Computed values

| Compound | Space group | Theory | Volume [Å³ per atom] |
|---|---|---|---|
| triclinic C$_{22}$H$_{24}$Cd$_{2}$N$_{6}$O$_{14}$ | P-1, No. 2 | r2SCAN+rVV10 | 9 |